DFT results

Crystal, Case, Method, Remark, BE(Ta 4f7/2) relative to the Fermi edge with single-line experimental calibration [eV], Binding energy offset of the tantalum 4f7/2 photoemission peak from the substrate's own peak [eV]
clean Ta(110) surface, "surface Ta atom (bonded to 10 Ta, and to 2 C and O of the adsorbate; level with the adsorbate-free surface's top heavy atom) beside reacted W(CO)6 (split into C5O5W (on Ta) and CO (on Ta)), coverage 0.81 per nm²", PBEsol ΔSCF on r2SCAN+rVV10 geometries, "its lab check passed, but had no case like this; other products may be lower", 22.09, 0.52